CoFePt$_{2}$ [I4/mmm]
functional: r2SCAN
shortest Co–Pt bond length: 2.67 Å
shortest Fe–Pt bond length: 2.67 Å

C$_{12}$H$_{15}$ClN$_{2}$OS [P$\bar{1}$]
functional: r²SCAN+rVV10
shortest H–N bond length: 1.03 Å
shortest C–H bond length: 1.08 Å
shortest C–N bond length: 1.29 Å
nearest-neighbour C–C distance: 1.39 Å
shortest C–O bond length: 1.41 Å
shortest C–Cl bond length: 1.74 Å

Ga$_{2}$LaNi$_{4}$Zn [R$\bar{3}$m]
functional: r2SCAN
shortest Ni–Zn bond length: 2.34 Å
shortest Ni–Ga bond length: 2.40 Å
shortest La–Ni bond length: 3.01 Å

B$_{2}$NbNi [Pnma]
functional: r2SCAN
nearest-neighbour B–B distance: 1.74 Å
shortest Ni–B bond length: 2.05 Å
shortest Nb–B bond length: 2.42 Å

BiErGeO$_{5}$ [Pbca]
functional: r2SCAN
shortest Ge–O bond length: 1.74 Å
shortest Bi–O bond length: 2.15 Å
shortest Er–O bond length: 2.27 Å

MnNp$_{2}$Te$_{6}$Tl$_{3}$ [C2/m]
functional: r²SCAN+rVV10
shortest Mn–Te bond length: 2.94 Å
shortest Np–Te bond length: 3.10 Å
shortest Tl–Te bond length: 3.39 Å

Au$_{2}$SbZn$_{2}$ [I4/mmm]
functional: r2SCAN
shortest Au–Zn bond length: 2.62 Å
shortest Au–Sb bond length: 3.05 Å

PdPt$_{3}$ [Pm$\bar{3}$m]
functional: r2SCAN
shortest Pd–Pt bond length: 2.78 Å

AsSc$_{4}$Se$_{2}$Te [P2/m]
functional: r2SCAN
shortest Sc–Se bond length: 2.67 Å
shortest Sc–As bond length: 2.70 Å
shortest Sc–Te bond length: 2.91 Å

GaLa$_{3}$Rh$_{3}$ [Cmcm]
functional: r2SCAN
shortest Rh–Ga bond length: 2.55 Å
shortest La–Rh bond length: 2.91 Å

Co$_{2}$Ge$_{2}$Np [I4/mmm]
functional: r2SCAN
shortest Co–Ge bond length: 2.34 Å
shortest Np–Ge bond length: 3.16 Å

silver aluminum disulfide [R$\bar{3}$m]
functional: r2SCAN
shortest Ag–S bond length: 2.36 Å
shortest Al–S bond length: 2.41 Å

C$_{14}$H$_{15}$ClHg$_{2}$I$_{2}$N$_{2}$OS [P$\bar{1}$]
functional: r²SCAN+rVV10
shortest N–Hg bond length: 2.38 Å
shortest Hg–I bond length: 2.72 Å

C$_{22}$H$_{24}$N$_{6}$O$_{12}$Zn$_{2}$ [P$\bar{1}$]
functional: r²SCAN+rVV10
shortest H–O bond length: 0.97 Å
shortest H–C bond length: 1.08 Å
shortest C–O bond length: 1.25 Å
shortest N–C bond length: 1.31 Å
nearest-neighbour C–C distance: 1.39 Å
shortest Zn–O bond length: 1.97 Å

ReB2-type tungsten diboride [P6$_{3}$/mmc]
functional: r2SCAN
nearest-neighbour B–B distance: 1.80 Å
shortest W–B bond length: 2.24 Å

Ag$_{2}$O$_{4}$Sb [P4$_{1}$22]
functional: r2SCAN
shortest Sb–O bond length: 1.98 Å
shortest Ag–O bond length: 2.18 Å

CoCrNb [Amm2]
functional: r2SCAN
nearest-neighbour Cr–Cr distance: 2.35 Å
nearest-neighbour Co–Co distance: 2.37 Å
shortest Cr–Co bond length: 2.40 Å
shortest Nb–Co bond length: 2.81 Å

CaLaPt4Sn2 [P-6m2]
functional: r2SCAN
shortest Pt–Sn bond length: 2.72 Å
shortest Ca–Pt bond length: 3.06 Å
shortest La–Pt bond length: 3.11 Å

AuRbSe [Cmcm]
functional: r²SCAN+rVV10
shortest Au–Se bond length: 2.43 Å
shortest Rb–Se bond length: 3.43 Å

Ti2Cr3Mn [R-3m]
functional: r2SCAN
nearest-neighbour Cr–Cr distance: 2.39 Å
shortest Cr–Mn bond length: 2.42 Å
shortest Ti–Mn bond length: 2.81 Å

Ag$_{12}$Pd$_{5}$Sr$_{2}$ [R$\bar{3}$m]
functional: r2SCAN
shortest Pd–Ag bond length: 2.73 Å
nearest-neighbour Pd–Pd distance: 2.76 Å
shortest Sr–Pd bond length: 3.15 Å

AgAlO$_{6}$Si$_{2}$ [C2/c]
functional: r2SCAN
shortest Si–O bond length: 1.59 Å
shortest Al–O bond length: 1.72 Å
shortest Ag–O bond length: 2.23 Å

Sr3In2Ge3O12 [Ia-3d]
functional: r2SCAN
shortest Ge–O bond length: 1.77 Å
shortest In–O bond length: 2.17 Å
shortest Sr–O bond length: 2.52 Å

Ag$_{2}$CaF$_{8}$In [P2/m]
functional: r2SCAN
shortest In–F bond length: 2.13 Å
shortest Ag–F bond length: 2.20 Å
shortest Ca–F bond length: 2.34 Å